Simulation summary

Formula & Case & Functional & Remark & Result \\
\hline
β-Si$_3$N$_4$(0001) surface terminated with 6.0 OH nm⁻² and 6.0 NH nm⁻² & reaction O-H* + Hf(NMe2)4 → O-Hf(NMe2)3* + HNMe2 (Hf(NMe2)4 = tetrakis(dimethylamido)hafnium) at a full inhibitor layer of (dimethylamino)trimethylsilane (bound by SiMe3(NMe2) + H* → SiC3H9* + C2H7N; 2.0 per nm²), less one molecule per cell,, slab cell with a surface area of 1.50 nm² & HSE06-D3(BJ)//r²SCAN+rVV10 & not checked against measurements; from a constrained structure, not a true saddle; the slab has a lower form & transition-state energy relative to the separated reactants -1.21 eV; barrier height measured from the adsorbed state 0.15 eV; ΔE$_{TS}$ = E$_{TS}$(with inhibitor) − E$_{TS}$(without inhibitor), best site on each surface -0.20 eV \\
pristine Mo(110) & reaction [C4H9O3P]H* + Mo(NtBu)2(NMe2)2 → [C4H9O3P]Mo(NtBu)2(NMe2)* + HNMe2 (Mo(NtBu)2(NMe2)2 = bis(tert-butylimido)bis(dimethylamido)molybdenum) at a full inhibitor layer of butylphosphonic acid (bound by BuPO3H2 → PC4H10O3* + ½ H2; 5.9 per nm²), less one molecule per cell,, slab cell with a surface area of 1.54 nm² & optB88-vdW//r²SCAN+rVV10 & not checked against measurements; from a constrained structure, not a true saddle; the reference layer relaxed to a lower form & transition-state energy relative to the separated reactants 3.82 eV; barrier height measured from the adsorbed state 4.74 eV \\